Calculated properties

In experiments on SiC (β, cubic, F-43m), the formation enthalpy is -65.3 kJ/mol (298 K). With PBE, we obtain for 14H-carborundum in P3m1, No. 156 a formation energy from the elements of -0.27 eV/atom.
Calculations on GeO4Ti in I4_1md, No. 109 with MACE-MPA-0 (machine-learned potential) yield a formation energy from the elements of -2.46 eV/atom.
Calculations on aluminium tantalate in Pnc2, No. 30 with PBE (remark: doubtful: it includes the strain energy of another functional's geometry) yield a formation energy from the elements of -2.94 eV/atom.
With LDA, we obtain for O6PbSnSr2 in Pmm2, No. 25 a formation energy from the elements of -2.32 eV/atom.
Calculations on AlAs2Ga2N in Imm2, No. 44 with PET-OMat-S (machine-learned potential) yield a formation energy from the elements of -0.30 eV/atom.
With PBE+U, we obtain for Co2O4Zr in P4_1, No. 76 a formation energy from the elements of -2.37 eV/atom.
When ZrCl4 (P2/c) is measured, the formation enthalpy is -230 kcal/mol (298 K). With RPBE, we obtain for zirconium(IV) chloride in C2/c, No. 15 (remark: doubtful: it includes the strain energy of another functional's geometry) a formation energy from the elements of -1.78 eV/atom.
With rVV10, we obtain for S2Se3Te3W4 in P3m1, No. 156 a formation energy from the elements of -0.34 eV/atom.
With LDA, we obtain for Ni2PdSi4Zr in Pm, No. 6 (remark: doubtful: it includes the strain energy of another functional's geometry) a formation energy from the elements of -0.55 eV/atom.
Calculations on As3Ga2In3P2 in R3m, No. 160 with PBEsol yield a formation energy from the elements of -0.23 eV/atom.
Calculations on Ba2OsAlO6 in Fm-3m with LDA (remark: not the ground state; doubtful: it includes the strain energy of another functional's geometry) yield a formation energy from the elements of -2.64 eV/atom.
Calculations on Ni3Ir in Pmm2 with PBEsol yield a formation energy from the elements of 0.05 eV/atom.